First-principles data

Crystal, Space group, Theory, Total magnetic moment per atom [μB/atom], measured
magnetite (Fe3O4), Fd-3m, RPBE, 0.57, saturation moment per atom 0.6 μB (0 K)